* SnPtO4 (space group Cmmm), -0.75% biaxial strain in the (100) plane: DFT (r2SCAN) E_strained − E_unstrained 2.450 meV/atom, average of the two in-plane principal stresses (tension taken as positive) -4.644 GPa
* Sn₂AuNi₃ (space group P6₃/mmc): MACE-MPA-0 (machine-learned potential) volume per atom 17.0 Å^3/atom
* Ga₂In₂PSb₃ (space group P3m1), fixed In₂Ga₂AsSb₃ cell: DFT (PBEsol) shear modulus (VRH average) 23.16 GPa, isotropic Young's modulus in the Voigt–Reuss–Hill (VRH) scheme 59.01 GPa, elastic constant C11 72.63 GPa, elastic constant C12 30.45 GPa, elastic constant C13 22.24 GPa, elastic constant C33 97.40 GPa
* SiSb₄Se₇ (space group P-3m1): r²SCAN+rVV10 volume per atom 26.0 Å^3/atom
* Pt6GeSi2 (space group Cmcm): AM05 DOS near E_F (about ±0.4 eV) 0.275 states/eV per atom
* Mn₆SiGeC₂ (space group I-42m): DFT (r2SCAN) net spin moment 1.47 μB per atom
* Ti₃TaSi₂ (space group Fmm2): DFT (r2SCAN) ΔE_f -0.71 eV/atom
* TaRuP (space group Pnma), on the lattice of TaFeP: DFT (r2SCAN) average nearest-neighbor distance 2.352 Å, average distance from the Ru site to its 12 nearest neighbors 2.597 Å
* Ge₃Si₇ (space group Cm): DFT (PBEsol) (remark: doubtful) CBM effective mass 0.26 m_e
* Rh₂MgS₄ (space group Fd-3m): evGW0@r²SCAN calculated direct gap E_g,dir 1.723 eV
* VNbCu₂O₆ (space group R3), uniaxial [0001] strain of -4.5%: DFT (r2SCAN) a-axis lattice constant 5.142 Å, unit-cell parameter c 13.52 Å, density 5.906 g/cc, average nearest-neighbor distance 1.889 Å, smallest first-neighbour distance of copper 2.024 Å, longest Cu–X distance (X = first-shell neighbor) 2.264 Å
* NbCr₂TiO₈ (space group C222), pressurized to 1.5 GPa: vdW-DF-cx DOS near E_F (about ±0.4 eV) 0.284 states/eV per atom, spin polarization near the Fermi level 98.66 %, highest spin moment of any atom 2.337 Bohr magnetons